When AlMgTe2I [P3m1] is calculated with a calculation of masses (PBEsol's bands fitted to HSE06's, with spin-orbit coupling), the HSE06 Fermi surface complexity factor for electrons is 9.2, the electron density-of-states effective mass (HSE06) is 1.66 m0, the HSE06 conduction-band effective mass in the light-mass direction is 0.27 m0, the HSE06 conduction-band effective mass in the heavy-mass direction is 1.50 m0, the HSE06 minimum direct CB1–CB2 splitting near the CBM is 0.52 eV and the assured electron complexity factor (HSE06) is 1.6.
We ran a calculation of masses (PBEsol's bands fitted to HSE06's, with spin-orbit coupling) on AlHSe [P3m1] and found that its HSE06 Fermi surface complexity factor for electrons is 9.2, its electron density-of-states effective mass (HSE06) is 1.97 m0, its HSE06 conduction-band effective mass in the light-mass direction is 0.32 m0, its HSE06 conduction-band effective mass in the heavy-mass direction is 2.34 m0, its HSE06 minimum direct CB1–CB2 splitting near the CBM is 1.26 eV and its assured electron complexity factor (HSE06) is 9.2.
When YHSe [P-6m2] is calculated with a calculation of masses (PBEsol's bands fitted to HSE06's, without spin-orbit coupling), the HSE06 Fermi surface complexity factor for electrons is 1.1, the electron density-of-states effective mass (HSE06) is 0.28 m0, the HSE06 conduction-band effective mass in the light-mass direction is 0.20 m0, the HSE06 conduction-band effective mass in the heavy-mass direction is 0.55 m0, the HSE06 minimum direct CB1–CB2 splitting near the CBM is 2.05 eV and the assured electron complexity factor (HSE06) is 1.1.
We ran a calculation of masses (PBEsol's bands fitted to HSE06's, without spin-orbit coupling) on ZnGe2As2S2 [P-3m1] and found that its HSE06 Fermi surface complexity factor for electrons is 8.2, its electron density-of-states effective mass (HSE06) is 1.22 m0, its HSE06 conduction-band effective mass in the light-mass direction is 0.26 m0, its HSE06 conduction-band effective mass in the heavy-mass direction is 0.44 m0, its HSE06 minimum direct CB1–CB2 splitting near the CBM is 0.70 eV and its assured electron complexity factor (HSE06) is 8.2.